{"compound": "Sn2Zr3ScC2", "space_group": "P3m1, #156", "system": "119Sn Mössbauer spectrum", "method": "r2SCAN meta-GGA", "site-averaged isomer shift δIS (CaSnO3 or SnO2 reference) [mm/s]": 2.12}